Computed values

crystal, space group, case, functional, remark, result
amorphous In-Ga-Zn-O (In:Ga:Zn = 3:1:1), -, "Zn atom (neighbours O at 1.95, 1.97, 2.03 and 2.07 Å; nearest metal In at 3.10 Å), defect-free, quenched sample 5", LAK ΔSCF on r2SCAN geometries, not checked against measurements; a learned potential made the glass, "EB(Zn 2p) − ⟨EB(Zn 2p, defect-free film)⟩ 0.13 eV"
amorphous In-Ga-Zn-O (In:Ga:Zn = 1:1:4), -, "Zn atom (neighbours O at 1.92, 2.00 and 2.12 Å; H at 1.63 Å; nearest metal Ga at 2.93 Å; 1.64 Å from the defect) at an O vacancy with one H 3.8 Å away (charge -1; as H on metal; the missing O was bonded to 1 In, 1 Ga and 2 Zn; the metals nearest to the vacant site are Zn at 1.6 Å, In at 1.6 Å, Zn at 2.1 Å, Zn at 2.4 Å and Ga at 2.9 Å)", HSE06 ΔSCF on r2SCAN geometries, "not checked against measurements; a learned potential made the glass; it may ionize in a larger cell; metals trap two of the electrons, and in HSE06 such forms are almost never as stable as charge +1; without the cell's charged background, about 0.2 eV higher per unit of positive charge", "EB(Zn 2p) − ⟨EB(Zn 2p, defect-free film)⟩ 0.60 eV"
zinc blende SeZn, -, "In_Zn-V_Se complex, charge +1, atom: Zn with 3 Se at 2.38 to 2.39 Å, 2.8 Å from the defect", PBEsol ΔSCF on r2SCAN geometries, "such values missed their lab check, which had only other elements", Zn 2p BE shift vs. pristine crystal 0.71 eV
amorphous Al2O3 on amorphous InGaZn4O7, -, Zn atom (bonded to 4 O at 1.94 to 2.14 Å; 2.8 Å from the defect's centre; 0.4 Å into the amorphous InGaZn4O7 from the interface) at an O vacancy with added F (charge +1; 1.0 Å into the amorphous InGaZn4O7 from the interface) in a stack, r2SCAN ΔSCF on HSE06 geometries, atoms' shifts narrowly missed their lab check; one small model of the interface; includes a wider rearrangement of the stack, Zn 2p chemical shift relative to the same atom in the absence of the defect 0.81 eV
amorphous InZnO_x (In/Zn = 1/5), -, "Zn atom (with a share of the trapped electrons; neighbours O at 1.92 and 1.98 Å; nearest metal Zn at 2.49 Å; 3.0 Å from the defect) at interstitial H (charge -1; as a hydroxyl; nearest metals Zn at 2.4 Å, Zn at 2.4 Å, Zn at 2.4 Å, Zn at 2.6 Å and Zn at 2.7 Å)", LAK ΔSCF on r2SCAN geometries, "not checked against measurements; a learned potential made the glass; metals trap two of the electrons, and in HSE06 such forms are almost never as stable as charge +1; includes a lasting rearrangement of the glass; without the cell's charged background, about 0.2 eV higher per unit of positive charge", "EB(Zn 2p) − ⟨EB(Zn 2p, defect-free film)⟩ 0.70 eV"
amorphous GaZnO_x (Ga/Zn = 1/5), -, "Zn atom (neighbours O at 1.94, 1.98 and 2.05 Å; H at 1.66 Å; nearest metal Zn at 2.84 Å; 1.66 Å from the defect) at an O vacancy holding two H (charge 0; as two H on metals; the missing O was bonded to 2 Ga and 1 Zn; nearest metals Ga at 1.8 Å, Zn at 2.0 Å, Ga at 2.8 Å, Zn at 3.2 Å and Zn at 3.3 Å)", HSE06 ΔSCF on r2SCAN geometries, not checked against measurements; a learned potential made the glass; includes a lasting rearrangement of the glass, "EB(Zn 2p) − ⟨EB(Zn 2p, defect-free film)⟩ 0.21 eV"
amorphous In-Ga-Zn-O (In:Ga:Zn = 1:3:6), -, "Zn atom (neighbours O at 1.90, 1.92, 2.00 and 2.13 Å; nearest metal Zn at 2.78 Å; 2.34 Å from the defect) at an O vacancy (charge +2; the missing O was bonded to 1 Ga and 2 Zn; nearest metals Zn at 2.3 Å, Zn at 2.4 Å, Ga at 2.5 Å, Zn at 2.9 Å and Ga at 3.0 Å)", HSE06 ΔSCF on r2SCAN geometries, "not checked against measurements; a learned potential made the glass; without the cell's charged background, about 0.2 eV higher per unit of positive charge", "EB(Zn 2p) − ⟨EB(Zn 2p, defect-free film)⟩ 0.75 eV"
amorphous SiO2/amorphous InGaZnO4 heterostructure, -, Zn atom (bonded to 4 O at 1.92 to 2.21 Å; 2.6 Å from the defect's centre; 6.2 Å into the amorphous InGaZnO4 from the interface) at an O vacancy with added F (charge +1; 6.4 Å into the amorphous InGaZnO4 from the interface) in a stack, PBEsol ΔSCF on HSE06 geometries, atoms' shifts narrowly missed their lab check; one small model of the interface, "Zn 2p XPS peak shift toward higher binding energy from the average position inside the amorphous InGaZnO4 before the defect is introduced 0.14 eV; initial-state Zn 2p CLS vs. the mean line of the defect-free a-InGaZnO4 interior 0.26 eV; Zn 2p final-state shift, referenced to the mean peak position in the interior of the pristine amorphous InGaZnO4 -0.12 eV"
amorphous In-Zn oxide (In:Zn = 1:2), -, "Zn atom (with a share of the trapped electrons; neighbours O at 1.98, 2.03 and 2.19 Å; nearest metal Zn at 2.60 Å; 1.46 Å from the defect) at an O vacancy with one H 2.9 Å away (charge -1; as H on metal; the missing O was bonded to 4 Zn; the metals nearest to the vacant site are Zn at 1.5 Å, Zn at 1.6 Å, Zn at 1.8 Å, Zn at 2.3 Å and Zn at 3.2 Å)", r2SCAN ΔSCF, "not checked against measurements; a learned potential made the glass; it may ionize in a larger cell; metals trap two of the electrons, and in HSE06 such forms are almost never as stable as charge +1; without the cell's charged background, about 0.2 eV higher per unit of positive charge", "EB(Zn 2p) − ⟨EB(Zn 2p, defect-free film)⟩ -0.04 eV"
amorphous GaZnO_x (Ga/Zn = 2/1), -, "Zn atom (neighbours O at 1.91, 1.96, 1.98 and 2.14 Å; nearest metal Ga at 3.17 Å; 2.46 Å from the defect) at interstitial H (charge +1; as a hydroxyl; nearest metals Ga at 2.4 Å, Zn at 2.5 Å, Zn at 2.6 Å, Ga at 2.8 Å and Ga at 3.1 Å)", r2SCAN ΔSCF, "not checked against measurements; a learned potential made the glass; without the cell's charged background, about 0.2 eV higher per unit of positive charge", "EB(Zn 2p) − ⟨EB(Zn 2p, defect-free film)⟩ 0.59 eV"
amorphous In-Ga-Zn oxide (In:Ga:Zn = 10:1:1), -, "Zn atom (neighbours O at 1.91, 2.02 and 2.03 Å; H at 1.54 Å; nearest metal Ga at 3.04 Å; 1.54 Å from the defect) at an O vacancy with one H 3.3 Å away (charge -1; as H on metal; the missing O was bonded to 2 Ga and 1 Zn; the metals nearest to the vacant site are Ga at 1.6 Å, In at 2.0 Å, Ga at 2.2 Å, Zn at 3.3 Å and In at 3.7 Å)", LAK ΔSCF on r2SCAN geometries, "not checked against measurements; a learned potential made the glass; it may ionize in a larger cell; metals trap two of the electrons, and in HSE06 such forms are almost never as stable as charge +1; includes a lasting rearrangement of the glass; without the cell's charged background, about 0.2 eV higher per unit of positive charge", "EB(Zn 2p) − ⟨EB(Zn 2p, defect-free film)⟩ -0.19 eV"
amorphous GaZnO_x (Ga/Zn = 1/2), -, "Zn atom (with a share of the trapped electrons; neighbours O at 1.89, 2.03 and 2.28 Å; nearest metal Zn at 2.47 Å; 3.88 Å from the defect) at interstitial H (charge -1; as a hydroxyl; nearest metals Zn at 2.4 Å, Zn at 2.4 Å, Zn at 2.7 Å, Zn at 2.9 Å and Ga at 3.3 Å)", HSE06 ΔSCF on r2SCAN geometries, "not checked against measurements; a learned potential made the glass; metals trap two of the electrons, and in HSE06 such forms are almost never as stable as charge +1; includes a lasting rearrangement of the glass; without the cell's charged background, about 0.2 eV higher per unit of positive charge", "EB(Zn 2p) − ⟨EB(Zn 2p, defect-free film)⟩ 0.02 eV"
amorphous In-Ga-Zn oxide (In:Ga:Zn = 2:1:3), -, "Zn atom (neighbours O at 1.92, 1.98 and 2.01 Å; H at 1.75 Å; nearest metal Zn at 2.68 Å; 1.75 Å from the defect) at an O vacancy holding one H (charge -1; as H on metal; the missing O was bonded to 1 In and 3 Zn; nearest metals Zn at 2.0 Å, Zn at 2.2 Å, In at 2.2 Å, Zn at 2.4 Å and Zn at 3.2 Å)", LAK ΔSCF on r2SCAN geometries, "not checked against measurements; a learned potential made the glass; it may ionize in a larger cell; metals trap two of the electrons, and in HSE06 such forms are almost never as stable as charge +1; without the cell's charged background, about 0.2 eV higher per unit of positive charge", "EB(Zn 2p) − ⟨EB(Zn 2p, defect-free film)⟩ -0.05 eV"
amorphous In-Zn oxide (In:Zn = 1:3), -, "Zn atom (neighbours O at 1.95, 1.97 and 1.97 Å; H at 1.70 Å; nearest metal Zn at 2.66 Å; 1.7 Å from the defect) at an O vacancy with one H 2.4 Å away (charge -1; as H on metal; the missing O was bonded to 1 In and 3 Zn; the metals nearest to the vacant site are In at 1.7 Å, Zn at 1.8 Å, Zn at 2.0 Å, Zn at 2.3 Å and In at 3.3 Å)", r2SCAN ΔSCF, "not checked against measurements; a learned potential made the glass; it may ionize in a larger cell; metals trap two of the electrons, and in HSE06 such forms are almost never as stable as charge +1; without the cell's charged background, about 0.2 eV higher per unit of positive charge", "EB(Zn 2p) − ⟨EB(Zn 2p, defect-free film)⟩ -0.29 eV"
amorphous InZnO_x (In/Zn = 1/1), -, "Zn atom (neighbours O at 1.98, 1.99 and 2.01 Å; H at 1.61 Å; nearest metal Zn at 2.92 Å; 1.61 Å from the defect) at interstitial H (charge -1; as H on metal; nearest metals Zn at 1.6 Å, In at 2.0 Å, In at 2.7 Å, Zn at 2.7 Å and Zn at 2.8 Å)", HSE06 ΔSCF on r2SCAN geometries, "not checked against measurements; a learned potential made the glass; usually not the lowest form at this charge; includes a lasting rearrangement of the glass; without the cell's charged background, about 0.2 eV higher per unit of positive charge", "EB(Zn 2p) − ⟨EB(Zn 2p, defect-free film)⟩ 0.30 eV"
"InGaZnO4 (amorphous, quench rate = 270 K/ps)", -, "Zn atom (neighbours O at 1.93, 2.01 and 2.02 Å; H at 1.65 Å; nearest metal Zn at 2.98 Å; 1.65 Å from the defect) at an O vacancy with one H 4.0 Å away (charge +1; as H on metal; the missing O was bonded to 1 In and 2 Zn; the metals nearest to the vacant site are Zn at 1.8 Å, In at 2.2 Å, Zn at 2.3 Å, In at 2.8 Å and Ga at 3.1 Å)", r2SCAN ΔSCF, "not checked against measurements; a learned potential made the glass; includes a lasting rearrangement of the glass; without the cell's charged background, about 0.2 eV higher per unit of positive charge", "EB(Zn 2p) − ⟨EB(Zn 2p, defect-free film)⟩ 0.28 eV"
amorphous In-Ga-Zn-O (In:Ga:Zn = 1:1:2), -, "Zn atom (neighbours O at 1.89, 1.91, 1.98 and 2.38 Å; nearest metal Ga at 2.79 Å; 2.49 Å from the defect) at an O vacancy (charge +2; the missing O was bonded to 4 Zn; nearest metals Zn at 2.2 Å, Zn at 2.5 Å, Zn at 2.6 Å, Ga at 3.3 Å and Ga at 3.6 Å)", LAK ΔSCF on r2SCAN geometries, "not checked against measurements; a learned potential made the glass; without the cell's charged background, about 0.2 eV higher per unit of positive charge", "EB(Zn 2p) − ⟨EB(Zn 2p, defect-free film)⟩ 0.93 eV"
bixbyite In2O3, "Ia-3, #206", "Ti_In-Zn_In complex, charge 0, on the In site with 6 O at 2.18 Å and the In site with 6 O at 2.13 to 2.23 Å, atom: Zn with 5 O at 2.01 to 2.50 Å, part of the defect", r2SCAN ΔSCF, "such values missed their lab check, which had only other elements", Zn 2p XPS chemical shift vs. Zn on the In site (q = -1) 0.66 eV; initial-state Zn 2p binding-energy shift with respect to the Zn_In defect with charge -1 0.78 eV; Zn 2p XPS shift due to final-state effects (referenced to zinc substituting for indium in the -1 charge state) -0.12 eV